With PBE, we obtain for a (10-10)-oriented LiMg2 surface (space group R32, #155) (9.5 Å film) a mean nearest-neighbour distance of 3.051 angstrom, a vertical distance between the film's topmost and bottommost nuclei of 8.130 angstrom and a shortest interatomic distance d_min of 3.004 angstrom.
With PBE+D3(BJ), we obtain for an ultrathin sheet of BiSbSe3 (space group R3m, #160) (1 layer) a mean nearest-neighbour distance of 2.857 angstrom, a vertical distance between the top and bottom atoms of 6.972 angstrom and a lattice constant a of 4.059 angstrom.
With PBE, we obtain for a (100)-oriented ClCsO3 surface (space group Pmn2_1, #31) (9.8 Å film) a mean nearest-neighbour distance of 1.843 angstrom, a vertical distance between the film's topmost and bottommost nuclei of 8.579 angstrom and a shortest interatomic distance d_min of 1.506 angstrom.
With r2SCAN+D3(BJ), we obtain for an ultrathin sheet of Ga2SeTe (space group P6_3mc, #186) (3 layers) a mean nearest-neighbour distance of 2.497 angstrom, a vertical distance between the top and bottom atoms of 21.41 angstrom and an average spacing between adjacent layers of 8.283 angstrom.